compound  system  theory  remark  result
substrate-free ZrO2 film with a thickness of 12 cation layers, cut parallel to the (101) plane of the polar Pca21 crystal  spontaneous polarization along c, positive termination takes up 1 OH⁻ and negative termination 1 H⁺, both per 37 Å²  r2SCAN+rVV10  the same calculation in HSE06 missed its lab check; sensitive to the arrangement of H; the k-mesh can miss a band edge  ionisation energy (from the bulk band edge, polarization's positive face) 6.23 eV; ionisation energy (from the bulk band edge, polarization's negative face) 6.02 eV
unsupported (010) nanosheet comprising 6 cationic layers of m-Hf0.5Zr0.5O2 (P21/c)  1 HCl adsorbed on each side of the slab per 27 Å² cell, alternating Hf and Zr cation planes  r2SCAN+rVV10  the same calculation in HSE06 missed its lab check; sensitive to the arrangement of H; the k-mesh can miss a band edge  ionisation energy (from the bulk band edge, face with the higher vacuum level) 8.37 eV; ionisation energy (from the bulk band edge, face with the lower vacuum level) 8.33 eV
substrate-free HfO2 film with a thickness of 6 cation layers, cut parallel to the (010) plane of the polar Pca21 crystal  c as the polar axis, 2 surface oxygen exchanged one-for-one for NH on each side per 26 Å² cell  one-shot HSE06 on r2SCAN+rVV10 orbitals and geometries  not checked against measurements; sensitive to the arrangement of H; the k-mesh can miss a band edge  ionisation energy (mean of both faces) 6.17 eV; electron affinity (mean of both faces) 1.64 eV; calculated band gap (counting any surface states) 4.5 eV